Compound; Space group; Theory; Result
tetragonal TiCoPdSn; I-4m2, tetragonal; r2SCAN meta-GGA; "colour CIELAB (L*) 75; colour CIELAB (a*) 2; colour CIELAB (b*) -1; colour CIELAB (C*) 2"
monoclinic Fe2OF2; C2/c, monoclinic; r2SCAN+U; "mean Bader basin volume (Fe) 10.1 Å³; mean Bader basin volume (O) 13.3 Å³; mean Bader basin volume (F) 12.5 Å³"
orthorhombic La6MgFe2; Immm, orthorhombic; r2SCAN meta-GGA; states at the Fermi level 0.86 per eV per atom
monoclinic YMo2SbO9; C2/c, monoclinic; r2SCAN meta-GGA; bulk modulus 53 GPa